Simulation summary

Within optB88-vdW, Si4CGe3 in P3m1 is found to have a calculated bandgap energy of 0.00 eV.
Within vdW-DF2, ZrCdAl2 in P4/mmm is found to have a C13 of 44.64 GPa, a C33 of 149.9 GPa, a C44 of 46.46 GPa, a ν_H of 0.241, a polycrystalline P-wave velocity of 5.210 km/s and a transverse elastic wave velocity in the polycrystal of 3.042 km/s.
orthorhombic ordered NbGa0.75Al0.25 in Pmm2 was studied in PBEsol, where its density of electronic states g(E) within roughly 0.2 eV on either side of the Fermi level equals 0.275 states/eV per atom, its polycrystalline shear modulus in the Voigt-Reuss-Hill approximation equals 80.51 GPa, its VRH Young's modulus equals 208.0 GPa, its ν_H equals 0.292, its polycrystalline P-wave velocity equals 5.937 km/s and its transverse elastic wave velocity in the polycrystal equals 3.220 km/s.
Within MACE-MPA-0 (machine-learned potential), rhombohedral CuRh5Al9 in R3 (under 9 GPa pressure) is found to have an average volume per atom of 14.8 Å³/atom.
YAgAl in C2/m was studied in HSE12s, where its average volume per atom equals 21.8 Å³/atom.
rhombohedral ScSiO in R-3m was studied in HSE06 (remark: without LO-TO splitting), where its highest optical phonon frequency at Γ equals 501 cm^-1.
trigonal ReW3S7Te in P3m1 was studied in r2SCAN+D3(BJ)+SOC, where its maximum on-site orbital magnetic moment (absolute value) equals 0.212 μB.
In3Sn in P63/mmc was studied in PBEsol, where its average volume per atom equals 25.6 Å³/atom.
orthorhombic Pt5Cu2Al7 in Cmmm (at the lattice parameters of Ni5Cu2Al7) was studied in BEEF-vdW, where its density of electronic states g(E) within roughly 0.4 eV on either side of the Fermi level equals 0.238 states/eV per atom.
tetragonal ZrPd5Ga in P4/mmm was studied in PBEsol (remark: without LO-TO splitting), where its highest optical phonon frequency at Γ equals 252 cm^-1.
Within GW (G0W0 from r2SCAN), tetragonal NaF5 in I41/amd (under 5 GPa pressure) is found to have a calculated bandgap energy of 2.18 eV.
Within r2SCAN+D3(BJ), orthorhombic BiInS3 in Cmc21 is found to have an E_onset (α = 10 μm⁻¹) of 2.676 eV, a R at 589 nm of 29.47 %, an index of refraction at 589 nm of 3.374, a k at 589 nm of 0.057, an index of refraction at 193 nm of 1.416 and a k at 193 nm of 1.757.
Within HSE06+D3(BJ), rhombohedral HfZrVTe6 in R3 is found to have a maximum local spin moment of 1.928 μB.
tetragonal Ti4IrCo in P4/mmm (shear strain of +3.6% between the [100] and [001] directions) was studied in vdW-DF, where its density of electronic states g(E) within roughly 0.2 eV on either side of the Fermi level equals 0.612 states/eV per atom and its spin polarization near the Fermi level equals 3.47 %.
rhombohedral Sn2Si5C4Ge3 in R3m (under 1 GPa pressure) was studied in GFN1-xTB (tight binding), where its calculated bandgap energy equals 0.00 eV.
tetragonal MnFe8Co3Pd4 in P4mm was studied in PBEsol, where its C13 equals 184.6 GPa, its C33 equals 272.2 GPa, its C44 equals 117.6 GPa, its maximum local spin moment equals 2.957 μB, its ν_H equals 0.322 and its polycrystalline P-wave velocity equals 5.707 km/s.
Within r²SCAN, orthorhombic Ti5CrMn6 in Immm (uniaxial strain ε = +3% along [010]) is found to have a maximum distance from Ti to its first-shell neighbors of 3.023 Å and an average transverse strain of -0.704 %.
trigonal Ge2MgS2Te in P-3m1 was studied in MACE-MPA-0 (machine-learned potential), where its ΔE_f equals -0.48 eV atom⁻¹.
Within SCAN, an atomically thin sheet of InGa2TeSe2 (in-plane uniaxial ε = +3%, ⊥ shortest lattice translation, other dimensions kept constant) is found to have a calculated bandgap energy of 1.38 eV.
Sr2Ir in Fm-3m was studied in HSE12s+SOC, where its average volume per atom equals 31.7 Å³/atom.
Within PBEsol, CoInSn in F-43m is found to have a C44 of 41.87 GPa, a ν_H of 0.312, a polycrystalline P-wave velocity of 4.432 km/s, a transverse elastic wave velocity in the polycrystal of 2.318 km/s and a Debye temperature from elastic constants of 289.8 K.
Within r²SCAN, monoclinic Na5NpO6 in C2/m (biaxial ε_∥ = +1.5%, (100) plane) is found to have a hole conductivity effective mass (directional harmonic mean) of 3.264 m₀, a total energy per atom referenced to zero strain of 2.253 meV/atom and a half-trace of the in-plane stress tensor (compression negative) of 1.828 GPa.
monoclinic ordered Ge1.25Si1.75C in Pm (under 15 GPa pressure) was studied in PBEsol, where its average volume per atom equals 13.8 Å³/atom.
hexagonal HgScAu in P-62m was studied in HSE06, where its ΔE_f equals -0.59 eV atom⁻¹.
orthorhombic CdMn2SSe2 in Imm2 was studied in PBEsol+SOC (remark: not the ground state), where its maximum local spin moment equals 4.323 μB and its maximum on-site orbital magnetic moment (absolute value) equals 0.008 μB.
Within WC, orthorhombic Nb3Ru in Cmcm (biaxial ε_∥ = +3%, (001) plane) is found to have a density of electronic states g(E) within roughly 0.2 eV on either side of the Fermi level of 0.628 states/eV per atom.
Within LDA, orthorhombic Mn5Pt in Cmmm is found to have a density of electronic states g(E) within roughly 0.4 eV on either side of the Fermi level of 1.176 states/eV per atom and a maximum local spin moment of 2.096 μB.
trigonal Mg2BeCd3Te6 in P3m1 (biaxial ε_∥ = -1%, (0001) plane) was studied in r²SCAN, where its average electron effective mass equals 0.15 m₀.
monoclinic SnPTe3 in P21/m (at the lattice parameters of SnAsTe3) was studied in r²SCAN, where its density of electronic states g(E) within roughly 0.2 eV on either side of the Fermi level equals 0.429 states/eV per atom.
orthorhombic Hf2TaSi2Ge in Cmmm was studied in HSE06, where its average volume per atom equals 17.2 Å³/atom.
Co4Cu5Ni in P2/m (+1.6% uniaxial strain along [100]) was studied in PET-OMat-S (machine-learned potential), where its average volume per atom equals 11.4 Å³/atom.
Within r²SCAN, Ni2In3Bi in Fmm2 (on the lattice of Ag2In3Bi) (remark: doubtful: this method may have relaxed the cell to another structure than the given one) is found to have a density of electronic states g(E) within roughly 0.2 eV on either side of the Fermi level of 0.579 states/eV per atom.